Calculated properties

| Formula | Symmetry | Theory | Heat of formation [eV/atom] |
|---|---|---|---|
| ZrCaGeO₅ | P1̄ | HSEsol | -2.92 |
| W₅SiB₁₈ | P3m1 | DFT (r2SCAN) | -0.14 |
| Ga₂Cu₂TeS₃ | C2 | DFT (r2SCAN) | -0.58 |
| Rh₆SrGe₄ | P6̄m2 | DFT (r2SCAN) | -0.68 |
| Ti₂Hf | P6/mmm | DFT (r2SCAN) | -0.02 |
| SnRh₅Sc₂ | Pbam | DFT (r2SCAN) | -0.81 |
| Ga₈Ag₇KTe₈S₈ | P1 | HSEsol | -0.51 |
| Nd₅Si₃C | P6₃/mcm | DFT (r2SCAN) | -0.57 |